When the reaction cyclo[C(CH(CH3)2)CHCH2C(CH3)CHCH]* → cymene* + H* on Ru(0001) (cymene: p-cymene) is calculated with harmonic transition-state theory on r2SCAN+rVV10//rev-vdW-DF2 (remark: the same calculation in rev-vdW-DF2 missed its lab check on barriers), the log10 of the rate constant of the forward reaction in s⁻¹ at 200 °C is 9.8, the log10 of the rate constant of the forward reaction in s⁻¹ at 300 °C is 10.4, the log10 of the rate constant of the forward reaction in s⁻¹ at 400 °C is 10.9 and the log10 of the reverse rate constant in s⁻¹ at 300 °C, per site at unit coverages is 2.3.
When the reaction Mo((CH3)3CN)2(N(CH3)2)2* → Mo((CH3)3CN)(N(CH3)2)2* + (CH3)3CN* on Mo(110) precovered with 1.1 (CH3)3CN per nm² (1.75 nm² cell) is calculated with harmonic transition-state theory on rev-vdW-DF2 (remark: this method missed its lab check on clean surfaces' barriers; an adsorbed state may be short-lived; only an estimate, as no saddle converged; may be too fast, as any rise to the separated fragments isn't counted), the log10 of the rate constant of the forward reaction in s⁻¹ at 200 °C is 7.4, the log10 of the rate constant of the forward reaction in s⁻¹ at 300 °C is 8.5 and the log10 of the rate constant of the forward reaction in s⁻¹ at 400 °C is 9.3.